Computed values

cubic CrGa4(110) surface [No. 229]
functional: RPBE
H adsorption energy (RPBE): -0.50 eV

hexagonal GaN3Ti4(10-10) surface [No. 194]
functional: RPBE
H adsorption energy (RPBE): -0.44 eV

trigonal GeMg6Sn2(0001) surface [No. 164]
functional: RPBE
H adsorption energy (RPBE): 0.73 eV

orthorhombic Ca2HPd10 [No. 35]
functional: RPBE
H adsorption energy (RPBE): -0.34 eV
O adsorption energy (RPBE): 0.03 eV
ΔE_H* − ΔE_O* (RPBE): -0.37 eV

CaMgBi2 [P4/nmm], (001) surface
functional: RPBE
H adsorption energy (RPBE): -0.80 eV

CaCu5-type Cu5La(10-10) surface [No. 191]
functional: RPBE
H adsorption energy (RPBE): -0.57 eV
RPBE-calculated adsorption energy E_ads for OH: -1.83 eV
RPBE-calculated ΔE_ads(H) − ΔE_ads(OH): 1.25 eV

orthorhombic Cu4Si4Zr3(121) surface [No. 71]
functional: RPBE
H adsorption energy (RPBE): -0.323 eV

hexagonal AuMg3 [No. 194]
functional: RPBE
H adsorption energy (RPBE): -0.125 eV
RPBE-calculated adsorption energy E_ads for CO: -0.32 eV

tetragonal CuPrSb2(102) surface [No. 129]
functional: RPBE
H adsorption energy (RPBE): -0.02 eV

orthorhombic La2Pd4Zn5 [No. 69]
functional: RPBE
remark: −0.34 eV and −0.22 eV on other faces
H adsorption energy (RPBE): -0.50 eV

tetragonal Cu4Ge2Y(211) surface [No. 136]
functional: RPBE
H adsorption energy (RPBE): -0.21 eV
RPBE-calculated adsorption energy E_ads for OH: -0.86 eV
RPBE-calculated ΔE_ads(H) − ΔE_ads(OH): 0.65 eV

tetragonal SiZr2 [No. 140]
functional: RPBE
H adsorption energy (RPBE): -0.94 eV

tetragonal Be12Ta [No. 139]
functional: RPBE
H adsorption energy (RPBE): -0.77 eV

hexagonal B3Pd7(10-10) surface [No. 186]
functional: RPBE
H adsorption energy (RPBE): -0.09 eV
RPBE-calculated adsorption energy E_ads for OH: -0.29 eV
RPBE-calculated ΔE_ads(H) − ΔE_ads(OH): 0.20 eV

spinel FeCr2S4 [Fd-3m], (100) surface
functional: RPBE
H adsorption energy (RPBE): 0.06 eV
RPBE-calculated adsorption energy E_ads for OH: 0.38 eV
RPBE-calculated ΔE_ads(H) − ΔE_ads(OH): -0.31 eV

cubic Ag5Zn8(110) surface [No. 217]
functional: RPBE
remark: relaxed again to a volume 9% larger than its try's
H adsorption energy (RPBE): 0.29 eV
RPBE-calculated adsorption energy E_ads for OH: 0.05 eV
RPBE-calculated ΔE_ads(H) − ΔE_ads(OH): 0.25 eV

Ti5In2Al [I4/mmm], (114) surface
functional: RPBE
H adsorption energy (RPBE): -1.13 eV
RPBE-calculated adsorption energy E_ads for OH: -2.295 eV
RPBE-calculated ΔE_ads(H) − ΔE_ads(OH): 1.17 eV

monoclinic Pd2Pt8Zn [No. 12]
functional: RPBE
H adsorption energy (RPBE): -0.43 eV

NbCuSi2 [P4/nmm], (001) surface
functional: RPBE
H adsorption energy (RPBE): -0.34 eV

C49 Si2Zr(021) surface
functional: RPBE
H adsorption energy (RPBE): -0.45 eV
Cl adsorption energy (RPBE): -1.26 eV
ΔE_H* − ΔE_Cl* (RPBE): 0.81 eV

ScHf5N3 [C2/m]
functional: RPBE
H adsorption energy (RPBE): -1.20 eV

ZrVSi [P4/nmm], (001) surface
functional: RPBE
H adsorption energy (RPBE): -0.55 eV
S adsorption energy (RPBE): -2.69 eV
ΔE_H* − ΔE_S* (RPBE): 2.14 eV

tetragonal Ag4Ga(121) surface [No. 87]
functional: RPBE
remark: relaxed again to a volume 10% larger than its try's
H adsorption energy (RPBE): 0.23 eV
RPBE-calculated adsorption energy E_ads for OH: 0.33 eV
RPBE-calculated ΔE_ads(H) − ΔE_ads(OH): -0.10 eV

Th6Mn23-type Fe23Zr6(100) surface
functional: RPBE
H adsorption energy (RPBE): -0.83 eV
RPBE-calculated adsorption energy E_ads for OH: -1.84 eV
RPBE-calculated ΔE_ads(H) − ΔE_ads(OH): 1.01 eV

Ruddlesden-Popper Fe2O7Sr3(001) surface
functional: RPBE
H adsorption energy (RPBE): -1.34 eV

orthorhombic FeMn5(010) surface [No. 65]
functional: RPBE
H adsorption energy (RPBE): -0.59 eV
RPBE-calculated adsorption energy E_ads for OH: -0.91 eV
RPBE-calculated ΔE_ads(H) − ΔE_ads(OH): 0.33 eV

monoclinic ordered Ta0.5Nb2.5C2(11-2) surface [No. 12]
functional: RPBE
H adsorption energy (RPBE): -1.00 eV
RPBE-calculated adsorption energy E_ads for OH: -1.798 eV
RPBE-calculated ΔE_ads(H) − ΔE_ads(OH): 0.80 eV

orthorhombic AgGaMg2S4(110) surface [No. 31]
functional: RPBE
H adsorption energy (RPBE): 1.50 eV

cubic ordered Mg0.125Cd0.875Te(110) surface [No. 216]
functional: RPBE
remark: relaxed again to a volume 9% larger than its try's
H adsorption energy (RPBE): 1.59 eV

Ce4Sn3O4 [Amm2], (101) surface
functional: RPBE
remark: relaxed again into space group Cm
H adsorption energy (RPBE): -0.08 eV

ZrAl3-type Pd3In [I4/mmm], (114) surface
functional: RPBE
H adsorption energy (RPBE): -0.42 eV

orthorhombic Ba2O3Ru(001) surface [No. 71]
functional: RPBE
H adsorption energy (RPBE): 0.18 eV
RPBE-calculated adsorption energy E_ads for CH3: 1.53 eV
RPBE-calculated ΔE_ads(H) − ΔE_ads(CH3): -1.35 eV